With r²SCAN ΔSCF on r²SCAN+rVV10 geometries, we obtain for a surface O atom (bonded to 3 Zn, and to Ti of the adsorbate; 1.1 Å below the adsorbate-free surface's top heavy atom; one of 3 alike) beside the adsorbed product of the step TiCl3* → TiCl2* + Cl* (earlier: TiCl4 dissociates at its bond to Cl) on ZnO(10-10) (wurtzite, clean surface) (coverage 0.75 per nm²) (remark: its lab check passed, but had no case like this; the product may have lower forms) an O 1s core-level binding energy (CLBE, from the surface's pre-adsorption vacuum level, aligned to one measured peak) of 535.68 eV, an O 1s binding energy shift relative to the substrate peak of 0.21 eV, an initial-state component of the O 1s binding energy shift with respect to the substrate line of 0.22 eV and a final-state component of the O 1s CLS (referenced to the substrate line) of -0.01 eV.

Calculations on an O atom (bonded to H and O, and to Zr of the surface; donating an H bond to O) of intact adsorbed H2O2 on (-111)-oriented monoclinic ZrO2 after surface hydroxylation (4.5 × 10¹⁴ OH/cm² in bridging sites) (coverage 0.75 per nm²) with r²SCAN ΔSCF on r²SCAN+rVV10 geometries (remark: its lab check passed, but had no case like this; at best metastable, as a reacted form is lower; a bond of the surface opens; less sure, as electrons probably drifted into a level that the hole pulls down) yield an O 1s core-level binding energy (CLBE, from the surface's pre-adsorption vacuum level, aligned to one measured peak) of 538.00 eV, an O 1s binding energy shift relative to the substrate peak of 3.34 eV and a final-state component of the O 1s CLS (referenced to the substrate line) of 1.24 eV.

Calculations on a surface O atom (bonded to 2 Hf, and to Hf of the adsorbate; 0.1 Å below the adsorbate-free surface's top heavy atom; O-Hf 2.13 to 2.15 Å, O-adsorbate Hf 2.00 Å) beside the adsorbed product of the step O-H* + O-Hf(NMe2)3* → (O)2Hf(NMe2)2* + HNMe2 (earlier: Hf(NMe2)4 binds at O-H and loses NMe2 as HNMe2) on hydroxylated monoclinic HfO2(001), with 7.6 bridging OH per nm² (coverage 0.95 per nm²) with HSE06 ΔSCF on r²SCAN+rVV10 geometries (remark: its lab check passed, but had no case like this; the product may have lower forms) yield an O 1s core-level binding energy (CLBE, from the surface's pre-adsorption vacuum level, aligned to one measured peak) of 535.89 eV and an O 1s binding energy shift relative to the substrate peak of 0.58 eV.

Calculations on a surface O atom (bonded to Sn, and to Ti of the adsorbate; level with the adsorbate-free surface's top heavy atom) beside the adsorbed product of the step O-H* + TiCl4 → O-TiCl3* + HCl on hydroxylated SnO2(110) surface of rutile carrying 4.7 terminal plus 4.7 bridging OH per nm² (coverage 0.78 per nm²) with r²SCAN ΔSCF on r²SCAN+rVV10 geometries (remark: its lab check passed, but had no case like this; the product may have lower forms) yield an O 1s core-level binding energy (CLBE, from the surface's pre-adsorption vacuum level, aligned to one measured peak) of 535.66 eV, an O 1s binding energy shift relative to the substrate peak of -0.34 eV, an initial-state component of the O 1s binding energy shift with respect to the substrate line of -0.36 eV and a final-state component of the O 1s CLS (referenced to the substrate line) of 0.02 eV.

With PBEsol ΔSCF on r²SCAN+rVV10 geometries, we obtain for an O atom (in a molecule with no bond to the surface; bonded to C and Si; one of 3 alike) of intact adsorbed (3-aminopropyl)triethoxysilane on (0001) surface of β-Si3N4 with NH2 and NH coverages of 6.0 and 6.0 nm⁻² (coverage 0.67 per nm²) (remark: its lab check passed, but had no case like this) an O 1s core-level binding energy (CLBE, from the surface's pre-adsorption vacuum level, aligned to one measured peak) of 536.76 eV.

Calculations on an added O atom (bonded to 1 Hf at 1.97 Å and 3 Ti at 2.01 to 2.09 Å; 0.9 Å outside the electrode's outer plane) at interstitial O (0.9 Å outside the electrode's outer plane) in a stack of TiN(111)/m-HfO2(001)/TiN(111) stack with r²SCAN ΔSCF (remark: atoms' shifts narrowly missed their lab check; one small model of the interface; the oxide's binding energies are probably too high) yield an O 1s core-electron binding energy (CEBE) from the Fermi level, with one-line calibration to experiment of 531.23 eV.

With r²SCAN ΔSCF on r²SCAN+rVV10 geometries, we obtain for an O atom (bonded to P, and to 2 Mo of the surface) of intact adsorbed BuPO3H2 on bare Mo(110) (coverage 0.65 per nm²) (remark: its lab check passed, but had no case like this) an O 1s core-level binding energy (CLBE, Fermi-level reference, aligned to one measured peak) of 532.39 eV.

With PBEsol ΔSCF on r²SCAN+rVV10 geometries, we obtain for a surface O atom (bonded to H and 2 Al, and to Ni of the adsorbate; donating 2 H bonds to O; level with the adsorbate-free surface's top heavy atom; one of 2 alike) beside the adsorbed product of the step O-H* + NiCp2 → O-Ni(C5H5)* + CpH on hydroxylated α-Al2O3(0001) surface with 15.3 bridging OH groups per nm² (coverage 0.73 per nm²) (remark: its lab check passed, but had no case like this; the product may have lower forms) an O 1s core-level binding energy (CLBE, from the surface's pre-adsorption vacuum level, aligned to one measured peak) of 535.47 eV and an O 1s binding energy shift relative to the substrate peak of 1.13 eV.

Calculations on an O atom (bonded to Mo; accepting 2 H bonds from O; one of 2 alike) of intact adsorbed MoO2Cl2 on AlN(0001), with OH on three in four of the top Al atoms and H2O on the rest (coverage 1.00 per nm²) with HSE06 ΔSCF on r²SCAN+rVV10 geometries (remark: its lab check passed, but had no case like this; the slab has an unscreened polarization field; the surface is metastable, as it has a lower form; the slab's own field lowers the top's lines by roughly 0.55 eV against the substrate's; less sure, as electrons probably drifted into a level that the hole pulls down) yield an O 1s core-level binding energy (CLBE, from the surface's pre-adsorption vacuum level, aligned to one measured peak) of 536.40 eV.

With r²SCAN ΔSCF on r²SCAN+rVV10 geometries, we obtain for an O atom (in C7H6O; bonded to C, and to Si of the surface) of reacted benzaldehyde (turned into C8H9O (with CH3 from the slab, on Si)) on amorphous SiO2 surface with OSiMe3 and OH densities of 2.1 and 2.1 nm⁻², respectively (coverage 0.69 per nm²) (remark: its lab check passed, but had no case like this; one small patch, and a learned potential made the glass; the surface is metastable, as it has a lower form; other products may be lower) an O 1s core-level binding energy (CLBE, from the surface's pre-adsorption vacuum level, aligned to one measured peak) of 536.78 eV, an O 1s binding energy shift relative to the substrate peak of -0.80 eV, an initial-state component of the O 1s binding energy shift with respect to the substrate line of -0.65 eV and a final-state component of the O 1s CLS (referenced to the substrate line) of -0.15 eV.

With r²SCAN ΔSCF on r²SCAN+rVV10 geometries, we obtain for an O atom (bonded to H and C; donating an H bond to O) of intact adsorbed HCOOH on bare β-Ga2O3(010) (coverage 0.73 per nm²) (remark: its lab check passed, but had no case like this; the surface is metastable, as it has a lower form; at best metastable, as a reacted form is lower; a bond of the surface opens) an O 1s core-level binding energy (CLBE, from the surface's pre-adsorption vacuum level, aligned to one measured peak) of 537.80 eV, an O 1s binding energy shift relative to the substrate peak of 1.46 eV, an initial-state component of the O 1s binding energy shift with respect to the substrate line of 0.08 eV and a final-state component of the O 1s CLS (referenced to the substrate line) of 1.38 eV.

With HSE06 ΔSCF on r²SCAN+rVV10 geometries, we obtain for an O atom (in C5HF6O2, which has no bond to the surface; bonded to C; accepting 2 H bonds from O; one of 2 alike) of reacted hexafluoroacetylacetone (enol) (split into C5HF6O2 (with no bond to the surface) and H (on O)) on GaN(0001), with OH on three in four of the top Ga atoms and H2O on the rest (coverage 0.95 per nm²) (remark: its lab check passed, but had no case like this; the slab has an unscreened polarization field; the surface is metastable, as it has a lower form; the slab's own field lowers the top's lines by roughly 0.2 eV against the substrate's; other products may be lower) an O 1s core-level binding energy (CLBE, from the surface's pre-adsorption vacuum level, aligned to one measured peak) of 536.39 eV.

With r²SCAN ΔSCF on r²SCAN+rVV10 geometries, we obtain for a surface O atom (bonded to 2 Ti, and to Si of the adsorbate; 1.1 Å below the adsorbate-free surface's top heavy atom) beside intact adsorbed SiF4 on hydroxylated anatase TiO2(001), with 4.7 terminal OH per nm² (coverage 0.78 per nm²) (remark: its lab check passed, but had no case like this; the real surface's full reconstruction is left out) an O 1s core-level binding energy (CLBE, from the surface's pre-adsorption vacuum level, aligned to one measured peak) of 536.87 eV, an O 1s binding energy shift relative to the substrate peak of 1.22 eV, an initial-state component of the O 1s binding energy shift with respect to the substrate line of 0.15 eV and a final-state component of the O 1s CLS (referenced to the substrate line) of 1.07 eV.

With HSE06 ΔSCF on r²SCAN+rVV10 geometries, we obtain for a surface O atom (bonded to H and La, and to Hf of the adsorbate; donating an H bond to O; 0.2 Å above the adsorbate-free surface's top heavy atom) beside the adsorbed product of the step O-Hf(C5H5)(NMe2)2* + H2O → O-Hf(C5H5)(NMe2)(OH)* + HNMe2 (earlier: HfCp(NMe2)3 binds at O-H and loses NMe2 as HNMe2) on hydroxylated hexagonal La2O3(0001) (10.0 OH/nm²) (coverage 0.83 per nm²) (remark: its lab check passed, but had no case like this; one of several forms of this termination; the surface is metastable, as it has a lower form; the product may have lower forms; a little less sure, as it converged slowly) an O 1s core-level binding energy (CLBE, from the surface's pre-adsorption vacuum level, aligned to one measured peak) of 534.42 eV.

With PBEsol ΔSCF on r²SCAN+rVV10 geometries, we obtain for an O atom (in CO2; bonded to C) of reacted CO2 (inserted into a surface Si-Si bond) on F–Si(100)(2×1) with one Si–F bond per dimer atom (coverage 0.85 per nm²) (remark: other products may be lower; less sure, as electrons probably drifted into a level that the hole pulls down) an O 1s core-level binding energy (CLBE, from the surface's pre-adsorption vacuum level, aligned to one measured peak) of 537.23 eV.

With HSE06 ΔSCF on r²SCAN+rVV10 geometries, we obtain for an O atom (in CO; bonded to C; accepting an H bond from N) of reacted CO (turned into CH2NO (with NH2 from the slab, on Si)) on non-crystalline Si2N2O with 1.7 NH2, 3.4 OH and 3.4 NH terminations per nm² (coverage 0.85 per nm²) (remark: its lab check passed, but had no case like this; one small patch, and a learned potential made the glass; the surface is metastable, as it has a lower form; other products may be lower) an O 1s core-level binding energy (CLBE, from the surface's pre-adsorption vacuum level, aligned to one measured peak) of 536.19 eV and an O 1s binding energy shift relative to the substrate peak of -0.13 eV.